Calculated properties

compound; space group; system; method; remark; result
InGa7TeSe7; P3m1; -; r2SCAN+D3(BJ); -; "cell parameter a 3.828 angstrom; unit-cell edge length c 32.55 angstrom"
ordered MgS0.8Se0.2; I4/mmm, No. 139; (100) facet, 7.4 Å thick; SG4; -; surface energy σ 0.9 J/m2
SrMnSb2; P4/nmm, No. 129; (101) facet, 4.1 Å thick; PBEsol+DMFT; not the ground state; "largest persistent d-electron local moment in the paramagnet 3.711 μB; maximum instantaneous local moment of a d shell 3.818 μB"
NiPd5C2; C2; -; DFT-PBEsol; -; ΔEf 0.1 eV per atom
Ni3Sn2Sb; Cmcm, No. 63; -; BEEF-vdW; -; D(E) averaged from about 0.4 eV below to about 0.4 eV above EF 0.484 states/eV per atom
Mg5Ta4; I4/mmm, No. 139; -; r2SCAN+rVV10; -; D(E) averaged from about 0.4 eV below to about 0.4 eV above EF 0.526 states/eV per atom
ScNbFeSiGe; Cm, No. 8; -; r2SCAN+rVV10; -; "D(E) averaged from about 0.4 eV below to about 0.4 eV above EF 0.688 states/eV per atom; enthalpy of mixing ΔH_mix from the C2/m end members ScNbFeSi2 and ScNbFeGe2 3.355 meV per atom"
CaGeO3 wollastonite; P-1, No. 2; point defect Mn_{Ge} (site 2 of 3), 1/6 substitution; DFT-PBEsol; doubtful; calculated largest Eg near the Fermi energy 1.212 eV
CdHgGeTe4; C2, No. 5; -; DFT-PBEsol; -; atomic volume 34 Å3/atom
CrMnCoSi; F-43m, No. 216; neutral point defect Va_{Cr}, simulation box of 32 atoms; DFT-r2SCAN; doubtful: the run may have ended in a false, metastable or unconverged electronic or spin state; "D(E) averaged from about 0.4 eV below to about 0.4 eV above EF 0.444 states/eV per atom; spin polarization around the Fermi energy 49.65 %; total magnetic moment per cell 57.83 μB; highest spin moment of any atom 3.557 μB"
TiW2Al9; Fmmm, No. 69; -; DFT-r2SCAN; -; average distance between W and its 12 nearest neighbours 2.777 angstrom
PdIn; Pm-3m, No. 221; point defect Ti_{In}, 25% Ti doping; DFT-PBEsol; -; "D(E) averaged from about 0.4 eV below to about 0.4 eV above EF 0.791 states/eV per atom; spin polarization around the Fermi energy 19.98 %"
Zr7TaC4N4; Pm, No. 6; -; DFT-r2SCAN; -; "cell parameter a 7.799 angstrom; b 3.213 angstrom; unit-cell edge length c 7.864 angstrom"
CaAu4Ag2; I4/mmm; (101) surface, 12.8 Å film; DFT-r2SCAN; -; surface energy σ 0.9 J/m2
HfZrVTe6; R3, No. 146; -; r2SCAN+D3(BJ); -; "D(E) averaged from about 0.4 eV below to about 0.4 eV above EF 0.458 states/eV per atom; spin polarization around the Fermi energy 54.34 %; highest spin moment of any atom 2.037 μB"
Zr2S; P6_3/mmc, No. 194; point defect Mo_{Zr}, 1/16 substitution; r2SCAN+SOC; -; D(E) averaged from about 0.4 eV below to about 0.4 eV above EF 0.608 states/eV per atom
NbRu2Al; Fm-3m, No. 225; point defect As_{Al}, 1/8 substitution; DFT-PBEsol; -; D(E) averaged from about 0.4 eV below to about 0.4 eV above EF 0.505 states/eV per atom
Pt2Ni3; I4/mmm, No. 139; (110) facet, 7.6 Å thick; DFT-r2SCAN; -; surface energy σ 2.2 J/m2
Ti2CoCu; P4mm, No. 99; point defect Sc_{Ti} (next to 2 Co, 4 Cu and 8 Ti), 1/16 substitution; DFT-PBEsol; -; "D(E) averaged from about 0.4 eV below to about 0.4 eV above EF 1.107 states/eV per atom; spin polarization around the Fermi energy -14.22 %; total magnetic moment per cell 5.301 μB; highest spin moment of any atom 0.699 μB"
Sc5Pd4Al; P4/mmm, No. 123; (110) facet, 9.3 Å thick; DFT-HSE06; doubtful: it includes the strain energy of another functional's geometry; surface energy σ 1.3 J/m2
alpha-Ta; -; (311) facet, 6.4 Å thick; HSE12s; -; D(E) averaged from about 0.2 eV below to about 0.2 eV above EF 0.943 states/eV per atom
Be3ZnCd2Se3Te3; P31m, No. 157; -; DFT-PBEsol; -; "ω_max(Γ) of the simulation cell 501.8 cm-1; enthalpy of mixing ΔH_mix from the P3m1 end members BeCdSeTe and BeZnSeTe -2.184 meV per atom; hole effective mass mh* harmonically averaged over directions 0.312 m0; G_Hill 26.58 GPa; Young's modulus (Voigt–Reuss–Hill average) 69.08 GPa; isotropic Poisson ratio (VRH) 0.299"
Pd12Ag3Ge; P4/mmm, No. 123; neutral point defect Va_{Pd} (site 1 of 5), 32-atom host supercell, chemical potentials taken from the elemental phases; DFT-PBEsol; -; E_f 1.3 eV
Mg2ZnO3; P4/nmm, No. 129; (001) facet, 12.7 Å thick; DFT-r2SCAN; -; surface energy σ 0.8 J/m2
WCo2Al; P4/mmm, No. 123; -; DFT-r2SCAN; -; "D(E) averaged from about 0.2 eV below to about 0.2 eV above EF 0.371 states/eV per atom; mean Fermi velocity ⟨vF⟩ 4.582 10⁵ m/s"
LiNbO2; P63/mmc; Ag substituting for Nb, 1 in 8; SCAN+rVV10; -; calculated gap between the highest occupied and lowest unoccupied levels 0.165 eV
SrLaSi3; Cmcm, No. 63; -; DFT-PBEsol; -; D(E) averaged from about 0.4 eV below to about 0.4 eV above EF 0.555 states/eV per atom
CaTaNO2; I4/mcm, No. 140; point defect Mo_{Ta}, 1/8 substitution; SOGGA; -; calculated gap between the highest occupied and lowest unoccupied levels 0.000 eV
Co2NiAl; I-4m2, No. 119; -; DFT-HSE06; -; calculated bandgap 0.0 eV
HP3-SiS2; -; point defect Mn_{Si}, 1/8 substitution; DFT-r2SCAN; doubtful; substitution energy E_sub 1.5 eV
BaAlGe; P6_3/mmc, No. 194; neutral point defect Ge_{Al}, simulation box of 48 atoms; HSE03; -; D(E) averaged from about 0.4 eV below to about 0.4 eV above EF 0.415 states/eV per atom
TaO2F; Imma, No. 74; point defect Ti_{Ta}, 1/8 substitution; GAM; doubtful: it includes the strain energy of another functional's geometry; substitution energy E_sub 2.1 eV